Computed values

[rev-vdW-DF2] MoNF5 on Mo/N-terminated β-Mo2N(001): shortest bond from adsorbate Mo to surface Mo = 2.68 Å, shortest bond from adsorbate F to surface Mo = 2.11 Å, shortest bond from adsorbate N to surface Mo = 2.06 Å, longest Mo-F bond length within the adsorbate = 2.08 Å, Mo-N bond length within the adsorbate = 2.07 Å
[rev-vdW-DF2] MoO2Cl2 adsorbed on the Mo(111) surface (remark: some starts fell apart, so it may be short-lived): shortest bond from adsorbate Mo to surface Mo = 2.62 Å, shortest bond from adsorbate Cl to surface Mo = 2.52 Å, shortest bond from adsorbate O to surface Mo = 1.86 Å, Mo-Cl bond length within the adsorbate = 2.56 Å, longest Mo-O bond length within the adsorbate = 2.01 Å